First-principles data

formula  symmetry  system  method  remark  result
ordered Ba0.5Sr0.5Hf0.5Zr0.5O3  Pmmm, #47  -  HSE06  -  calculated band-gap energy 5.0 eV
YNi2  Fd-3m  Ag substituting for Ni, 1 in 16  PBE  -  electronic DOS in a window of about ±0.4 eV centered on the Fermi energy 0.699 states/eV per atom
PtNiSi  P3m1, #156  neutral Ni-site vacancy (V_Ni) (13-fold site), simulation box of 24 atoms  r2SCAN+rVV10  -  electronic DOS in a window of about ±0.4 eV centered on the Fermi energy 0.344 states/eV per atom
ScVSi4  F222, #22  (110) slab, 8.4 Å thick film  PBE  -  ⟨dNN⟩ 2.505 Å; film thickness measured between the outermost atomic centers 7.457 Å; minimum atomic pair distance r_min 2.454 Å
SnSi2HfO8  Pmmm  -  PBEsol  -  effective mass of electrons 0.46 m_0
ordered Ga0.75Al0.25As  P3m1, #156  (11-20) slab, 6.0 Å thick film  PET-OMat-S (machine-learned potential)  -  surface energy per unit area 0.6 J/m2
ordered In0.5Ga0.5Se0.5Te0.5  R3m, #160  -  HSE06  doubtful: the step to a band edge, which was taken from another method's bands, may not hold here  calculated band-gap energy 0.4 eV
SnGe2O6  C2, #5  -  PBE  -  V/N 16 Å3/atom
VMoC  I-4m2, #119  -  PET-OMAD-S (machine-learned potential)  -  formation energy per atom -0.3 eV per atom
Pb3S2Se  P-3m1  (11-20) surface, 6.4 Å film  PET-MAD-S 1.6 (machine-learned potential)  -  surface energy per unit area 0.6 J/m2
WMoTe4  Cm  -  PBE+D3(BJ)  -  mean layer spacing 6.862 Å
NaAgO  F-43m, #216  (110) slab, 9.9 Å thick film  PBE  -  calculated band-gap energy 0.0 eV